A thin (10-10)-oriented layer of MgRh2 (thickness ≈ 13 Å) was studied in vdW-DF-C09, where its WF equals 3.89 eV.

Within vdW-DF3-opt2, the (110) surface of YPdAuIn (F-43m) (4.8 Å film) is found to have a WF of 3.88 eV.